Simulation summary

At the PBE level, the (10-11) surface of GaAlO3 (R-3) (12.2 Å film) shows an electron affinity of 4.56 eV.